Simulation summary

r2SCAN run on Ti3VC3N [R3m, #160], (11-20) slab, 7.5-Å-thick slab finished: calculated band gap = 0.00 eV
PBEsol run on AgInSe2 (silver indium selenide) [R-3m, #166], silver-site scandium (Sc_Ag), x_Sc = 25% finished: lattice constant a = 3.967 Å, lattice constant c = 19.51 Å, mean distance from the doped site to its 6 nearest neighbours = 2.723 Å, change in volume per atom = 2.344 %
HSE06 run on Sc2Ag2C [R-3m], (11-20) surface, 9.7 Å film finished: calculated band gap = 0.00 eV
PBEsol run on Ag2B2S3Se [C2], Te substituting for S (site 2 of 2), 1 in 12 finished: calculated widest gap near the Fermi level = 1.442 eV, calculated gap between filled and empty levels = 1.442 eV
PBEsol+D3 run on BeZn2Te3, (100) film, about 8 Å thick ({110} on the underlying cubic axes), with Se for the outermost Te finished: ionization energy = 5.46 eV
HLE16 run on RhHgF6 [R-3, #148], mercury-site gold (Au_Hg), 1 out of 4 finished: net spin moment of the cell = 4.994 μB, largest spin moment on one atom = 0.728 μB
LDA run on KIBr2 [R-3m, #166] finished: calculated widest gap near the Fermi level = 1.474 eV, calculated gap between filled and empty levels = 1.474 eV
r2SCAN run on CaBa5 [Amm2, #38], (110) slab, 9.1-Å-thick slab (remark: doubtful: the cells may differ in a second way, such as a distortion that only some of them made, so their differences needn't come from the stated change) finished: work function = 2.27 eV